Fe on Hf's site in HfZrO4 (Pc) (polar orthorhombic phase, Hf and Zr in alternate (001) planes, charge +2, spin 2, about C1 symmetry, nucleus: Zr with 7 O at 2.01 to 2.35 Å, 3.28 Å from the atom with the most spin) was studied in PBEsol on HSE06 geometries (remark: a lower, rearranged state exists; the ground state is unsure), where its net unpaired spin inside the atomic Voronoi polyhedron equals 0.008 electrons.
Within CCSD(T)//ωB97X-D3(BJ), the gas-phase dissociative ionization e⁻ + GeH3(iBu) → GeH2(iBu) + H⁺ + 2 e⁻ (remark: not checked against measurements) is found to have a minimum energy thermochemically required for the reaction at 0 K of 17.21 eV.
The reaction O-H* + Ti(NMe2)4 → O-Ti(NMe2)3* + HNMe2 (first ligand exchange) on OH-terminated anatase TiO$_{2}$(001) with 4.7 terminal OH groups per nm² (surface supercell of 1.28 nm²) was studied in rev-vdW-DF2//r2SCAN+rVV10 (remark: not checked against measurements), where its energy of the separated products relative to the separated reactants equals -1.20 eV, its best-site reaction energy including product desorption, from separated reactants to separated products (best of the sites found) equals -1.48 eV, its energy of the adsorbed products relative to the separated reactants, before desorption equals -1.78 eV and its desorption energy E$_{des}$ (gaseous product) equals 0.57 eV.
The etch step (*Si)2SiF2 + HF(g) + NH3(g) → (*Si)SiF3 + *SiH + NH3(g) (HF breaking the Si-Si back bond, with NH3 as the proton's relay; once the site has reacted with 1 HF) on Si(111) covered by 1 ML H (one per top Si atom) (cell area 1.15 nm²) was studied in HSE06-D3(BJ)//r2SCAN+rVV10 (remark: not checked against measurements), where its E$_{coads}$ of both molecules before reaction (negative if bound) equals -0.93 eV, its ΔE (separated reactants → separated products) equals -1.03 eV, its ΔE from separated reactants to adsorbed products, prior to desorption equals -1.22 eV and its desorption energy of the product molecule equals 0.19 eV.
the monoclinic β polymorph of Ga$_{2}$O$_{3}$ (C2/m) with Ga-site La doping (site fraction 4.17%, dopant density 1.6×10²¹/cm³) (periodic array of neutral dopants, site beside 6 O, at the undoped r2SCAN lattice, site symmetry m) was studied in r2SCAN (remark: not checked against measurements), where its ⟨d$_{NN}$⟩ around La equals 2.333 Å, its distance from La to its closest neighboring atom equals 2.219 Å, its longest bond length around La equals 2.433 Å, its magnitude of the La off-centring from the lattice site equals 0.34 Å, its mean undoped-host bond length at the substitution site equals 1.998 Å and its average linear lattice strain if the cell were allowed to relax equals 0.983 %.
An O atom (bonded to 1 In and 3 Zn at 1.94 to 2.26 Å) in amorphous In-Zn oxide (In:Zn = 1:5) (defect-free, quenched sample 2) was studied in r2SCAN (remark: such values missed their lab check; a learned potential made the glass; the sign means little, as η is near 1), where its C_Q (e²qQ/h) of ¹⁷O equals -2.59 MHz and its asymmetry parameter η of the electric field gradient tensor equals 0.98.
thermal atomic layer deposition of CoSi$_{2}$ from Co(CO)$_{3}$(NO), followed by Si$_{2}$Cl$_{6}$ and then H$_{2}$, on the Si-terminated CoSi$_{2}$(111) surface (doses: 10 Pa for 2 s then 100 Pa for 10 s then 100 Pa for 10 s, with 5 s purges) was studied in a mean-field microkinetic model on rev-vdW-DF2 (worse than guessing on published processes) (remark: this model missed its lab check; the model has no sink for the precursor's carbon, so any that stays limits growth; self-limited growth, off the film's composition; not yet steady), where its net Co GPC at 400 °C equals 0.45 atoms/nm² and its net Si GPC at 400 °C equals 0.33 atoms/nm².
Within rev-vdW-DF2, Cu(110) with one Cu atom 3.7 Å below the surface replaced by Mg (remark: this method missed its lab check on pure metals) is found to have a substitutional energy of Mg at the Cu site (μ_Mg and μ_Cu from the pure solids) of -0.08 eV.
the gas-phase reaction of Ru(C$_{6}$H$_{6}$) with Si$_{2}$H$_{6}$ giving the oxidative-addition product Ru(C$_{6}$H$_{6}$)(SiH$_{3}$)$_{2}$ was studied in collision theory for hard spheres 5 Å across (remark: not checked against measurements; no saddle was found, and the real rate may be far lower; may be far slower at low pressure), where its log10 k$_{∞}$ at 100 °C (upper limit, k$_{∞}$ in cm³ molecule⁻¹ s⁻¹) equals -9.5, its log10 k$_{∞}$ at 200 °C (upper limit, k$_{∞}$ in cm³ molecule⁻¹ s⁻¹) equals -9.4, its log10 k$_{∞}$ at 300 °C (upper limit, k$_{∞}$ in cm³ molecule⁻¹ s⁻¹) equals -9.4 and its log10 k$_{∞}$ at 400 °C (upper limit, k$_{∞}$ in cm³ molecule⁻¹ s⁻¹) equals -9.4.
Within r2SCAN ΔSCF on r2SCAN+rVV10 geometries, an Al atom (bonded to 3 C, and to N of the surface) of intact adsorbed AlMe3 on AlN(0001) with three NH$_{2}$ and one NH$_{3}$ per four outermost Al atoms, one on each (coverage = 1.00/nm2) (remark: its lab check passed, but had no case like this; the slab has an unscreened polarization field; the slab's own field lowers the top's lines by roughly 0.55 eV against the substrate's; its calibration, in a metal, may not carry over) is found to have an Al 2p3/2 BE (vs. E$_{vac}$ of the adsorbate-free surface, one-point calibration to experiment) of 76.28 eV.
An O atom (bonded to 2 In and 2 Ga; 2.45 Å from the defect) at interstitial H (charge -1; as H on metal; nearest metals In at 1.8 Å, In at 1.8 Å, Ga at 2.7 Å, Ga at 3.1 Å and In at 3.2 Å) in amorphous InGaZnO$_{4}$ (a-InGaZnO$_{4}$) was studied in r2SCAN (remark: such values missed their lab check; a learned potential made the glass; usually not the lowest form at this charge), where its C_Q (e²qQ/h) of ¹⁷O equals 1.88 MHz and its asymmetry parameter η of the electric field gradient tensor equals 0.77.
Within LAK on r2SCAN geometries, an O atom (bonded to 1 In and 3 Zn; 3.18 Å from the defect) at an O vacancy holding two H (charge +2; as one H on metal and a hydroxyl; the missing O was bonded to 2 In and 2 Zn; nearest metals Zn at 1.9 Å, In at 2.0 Å, In at 2.3 Å, Zn at 3.0 Å and Zn at 3.5 Å) in amorphous In-Zn oxide (In:Zn = 1:2) (remark: such values missed their lab check; a learned potential made the glass) is found to have a C_Q (e²qQ/h) of ¹⁷O of 2.01 MHz.